[HSE06] MgIn2SiSe6 (R-3): calculated band gap E_g = 0.68 eV
[LDA] CS2 (P42/mnm): lowest optical-branch frequency at the BZ center (negative for an imaginary mode) = 48.05 cm-1